Computed values

[r2SCAN] TiTaC2 in R-3m: E_form = -0.9 eV atom⁻¹
[r2SCAN+U] cubic MnNbF6 in Fm-3m, #225, point defect V_Mn×, Mn-rich: net magnetic moment change Δμ = 5 μ_B
[r2SCAN with HSE06 band edges] high-pressure clinoenstatite (MgSiO3), point defect V_O, at (0.12, 0.27, 0.13), Wyckoff 8f (remark: further charges may be stable): (2+/0) charge transition level above the VBM = 2.91 eV, (2+/0) charge transition level below the CBM = 3.73 eV
[r2SCAN] beta-FeP4 (010) surface, FeP2 termination above 2 P: scalar surface stress ½ Tr f (positive if tensile) = 0.1 N/m
[r2SCAN] tetragonal Ti3Co5B2 (310) surface in P4/mbm, #127, Ti termination above Ti and CoB: work function = 4.5 eV
[r2SCAN] wurtzite-stannite Cu2HgSiSe4 (230) surface, half a layer of Cu4Hg2Si2Se6 termination above Se, from the bulk band edges: ionization energy = 5.0 eV
[r2SCAN with HSE06 band edges] 3C-SiC in F-43m, Cu on Si's site, in the growth that favours it most: formation energy at the VBM for charge state +1 = 4.35 eV, formation energy at the VBM for charge state 0 = 4.64 eV, formation energy at the VBM for charge state -1 = 6.24 eV, formation energy at the VBM for charge state -2 = 8.45 eV, formation energy at the VBM for charge state -3 = 11.40 eV
[HSE06] YRuO3 in Pnma, (100) surface, ending in 2 O over Y, from the bulk band edges: CBM depth below vacuum = 3.3 eV
[r2SCAN] MoSi2-type FeAl2 (001) surface, Al termination above Fe: scalar surface stress ½ Tr f (positive if tensile) = 3.0 N/m
[r2SCAN with HSE06 band edges] monoclinic AgHfO(AsO4) in C2/c, #15, point defect V_O, Wyckoff 4e, x = 0, y = 0.07, z = 0.25, equilibrated with the competing phases the compound would decompose into (remark: further charges may be stable; The perfect crystal gains by a distortion that a defect or a carrier set off in another calculation, so it is probably unstable at 0 K, and these numbers are for the undistorted form): midgap formation energy = 2.84 eV
[r2SCAN] orthorhombic SrSbF5 in Pbcm, #57, interchange of one Sb atom and one Sr atom, charge: 0: formation energy of a close antisite pair = 1.08 eV
[r2SCAN] δ′-Ti2N (110) surface in I41/amd, #141, half a layer of Ti2N termination above Ti2N: out-of-plane displacement of outer nitrogen atoms (positive away from the slab centre) = -0.12 Å, out-of-plane displacement of outer titanium atoms (positive away from the slab centre) = -0.32 Å